First-principles data

crystal  symmetry  case  method  remark  result
a-SiO2 (4.1 OH/nm²)  -  band of the Hf-N stretch of N bonded to two C and Hf (mixed with the N-C stretch of CH3 bonded to N; the lower in wavenumber of 2 such; one mode per cell) at the reacting site before the step O-H* + (O)2Hf(NEtMe)2* → (O)3Hf(NEtMe)* + HNEtMe (earlier: Hf(NEtMe)4 binds at O-H and loses NEtMe as HNEtMe, then the grafted group loses NEtMe as HNEtMe to another O-H), 1.5 nm² cell  rev-vdW-DF2  such values missed their lab check in r2SCAN+rVV10; one small patch, and a learned potential made the glass  harm. freq. 525 cm-1
Ru(0001) with 0.25 ML of O in hcp hollows, (2×2)  -  band of the Ru-C stretch of CH3 bonded to Ru (one mode per cell) at the reacting site after the step InMe3 → InMe2* + Me*, 1.0 nm² cell  r2SCAN+rVV10  such values missed their lab check in r2SCAN+rVV10; the product may have lower forms  harm. freq. 461 cm-1; harmonic frequency of the deuterated isotopologue (D replacing H) 425 cm-1
clean Ir(111)  -  band of the rock of CH3 bonded to Ga (the 3rd highest in wavenumber of 3 such; one mode per cell) at the reacting site after the step GaMe3 → GaMe2* + Me*, 1.0 nm² cell  rev-vdW-DF2  such values missed their lab check in r2SCAN+rVV10; the product may have lower forms  harm. freq. 627 cm-1
clean Mo(110)  -  band of the in-plane vibration of H bonded to three Mo (mixed with the up-and-down vibration of H bonded to three Mo; the higher in wavenumber of 2 such; one mode per cell) at the reacting site before the step C5H5* + H* → CpH (earlier: CpH dissociates at a bond to H), 1.1 nm² cell  r2SCAN+rVV10  such values missed their lab check in r2SCAN+rVV10  harm. freq. 847 cm-1; harmonic frequency of the deuterated isotopologue (D replacing H) 599 cm-1
wurtzite ZnO  P63mc  S on O's site next to a vacancy of O, charge 0, Cs symmetry, local vibrational mode: the highest of 3, in a phonon gap  r2SCAN  its lab check passed, but had no case like this  harm. freq. 353 cm-1; vibrational frequency in the harmonic approximation with the defect's sulfur-32 replaced by sulfur-34 346 cm-1
hydroxylated monoclinic HfO2(-111) with terminal and bridging OH densities of 2.3 and 2.3 nm⁻² respectively  -  band of the antisymmetric Hf-O stretch of O bonded to three Hf and Mo (mixed with the Hf-O stretch of OH bonded to two Hf; the higher in wavenumber of 2 such; one mode per cell) at the reacting site after the step O-H* + MoF6 → O-MoF5* + HF, 1.3 nm² cell  PBEsol  such values missed their lab check in r2SCAN+rVV10; other bonds also changed, which the equation doesn't show; the product may have lower forms; less sure, as it couples to atoms that were held  harm. freq. 592 cm-1
β-Si3N4(0001) surface terminated with 6.0 NH2 and 6.0 NH per nm²  -  band of the rock of NH2 bonded to Si (mixed with the bend of NH bonded to two Si; the lower in wavenumber of 2 such; one mode per cell) at the reacting site before the step N-MoF5* + NH3 → N-MoF4(NH2)* + HF (earlier: MoF6 binds at N-H and loses F as HF; one surface proton had also moved), 1.5 nm² cell  r2SCAN+rVV10  such values missed their lab check in r2SCAN+rVV10  harm. freq. 811 cm-1
wurtzite GaN  -  O in an interstitial position, charge -2, C3v symmetry, local vibrational mode: the highest of 3 found about its light atoms, degenerate  HSE06 at r2SCAN's lattice  -  harm. freq. 861 cm-1
hydroxylated monoclinic ZrO2(001) (bridging OH density 7.5 nm⁻²)  -  band of the bend of OH bonded to two Zr (the 3rd highest in wavenumber of 3 such; 2 modes per cell) at the reacting site before the step O-H* + HfCl4 → O-HfCl3* + HCl, 1.1 nm² cell  rev-vdW-DF2  such values missed their lab check in r2SCAN+rVV10; less sure, as it couples to atoms that were held  intensity-weighted average harmonic wavenumber 577 cm-1
H/Si(100)-(2×1) at 1 ML coverage (one H on each dimerized Si)  -  gain peak (mostly the antisymmetric deformation of CH3 bonded to C) in the infrared difference spectrum (after less before, reacting groups only, field normal to the surface, 20 cm-1 line width) of the step Si-H* + Ir(acac)3 → Si-Ir(acac)2* + Hacac, 1.2 nm² cell  r2SCAN+rVV10  the product may have lower forms  harm. freq. 1458 cm-1
diamond-cubic Ge  Fd-3m  In on Ge's site next to P on Ge's site, at the measured lattice, charge 0, C3v symmetry, local vibrational mode: the highest of 2, 2-fold degenerate  r2SCAN  -  harm. freq. 346 cm-1; harmonic wavenumber for a supercell of 64 lattice sites with single-k-point sampling 348 cm-1
4H-SiC  P63mc  Mg on Si's site next to Si on C's site, 4H polytype, charge +3, Cs symmetry, local vibrational mode: the highest of 4, mainly a stretch of C-Si, in a phonon gap  PBEsol at r2SCAN's lattice  its lab check passed, but had no case like this  harm. freq. 688 cm-1
a-InGaZnO4 (6.9 OH/nm²)  -  band of the Al-O stretch of O bonded to Al and two Zn (one mode per cell) at the reacting site after the step O-AlCl2* + H2O → O-AlCl(OH)* + HCl (earlier: AlCl3 monomer binds at O-H and loses Cl as HCl), 1.2 nm² cell  r2SCAN+rVV10  such values missed their lab check in r2SCAN+rVV10; one small patch, and a learned potential made the glass; noisy force constants; the product may have lower forms  harm. freq. 829 cm-1; harmonic frequency of the deuterated isotopologue (D replacing H) 823 cm-1
hydroxyl-covered (0001) face of alpha-Al2O3 with 15.3 bridged OH groups/nm²  -  band of the C-H stretch of CH bonded to two C and Ru (5 modes per cell) at the reacting site after the step O-H* + RuCp2 → O-Ru(C5H5)* + CpH, 1.4 nm² cell  r2SCAN+rVV10  such values missed their lab check in r2SCAN+rVV10; the product may have lower forms  intensity-weighted average harmonic wavenumber 3189 cm-1; ν_anh (Morse estimate) 3060 cm-1; harmonic frequency of the deuterated isotopologue (D replacing H) 2363 cm-1
zinc-blende GaP  -  pair made of substitutional N on the P site and substitutional Mg on the Ga site, charge -1, C3v symmetry, local vibrational mode: the 2nd highest of 3, mainly a stretch of Mg-N  HSE06 at r2SCAN's lattice  -  harmonic wavenumber for a supercell of 64 lattice sites with single-k-point sampling 503 cm-1
alpha-quartz GeO2  P3121  F on O's site next to Si on Ge's site, charge +1, C1 symmetry, local vibrational mode: the 9th highest of 9, in a phonon gap  r2SCAN  its lab check passed, but had no case like this; may lie within the host's longitudinal optical band  harm. freq. 339 cm-1; harmonic vibrational frequency with silicon-30 substituted for the defect's silicon-28 atom 338 cm-1